With r2SCAN, we obtain for SbTe (space group P63/mmc) (started as NiAs type) (remark: doubtful: it includes the strain energy of another functional's geometry) a total energy with respect to the P-3m1 structure of 230.8 meV/atom.
With r2SCAN, we obtain for lithium hexafluoromanganate(IV) (space group P42/mnm) (remark: doubtful: it includes the strain energy of another functional's geometry) a total energy with respect to the P-3m1 structure of -32.54 meV/atom.
With LDA, we obtain for LiMg2 (space group P63/mmc) a total energy with respect to the P-3m1 structure of -22.46 meV/atom.
Calculations on bismuth monoselenide (space group P63/mmc) with GFN1-xTB (tight binding) yield a total energy with respect to the P-3m1 structure of 143.0 meV/atom.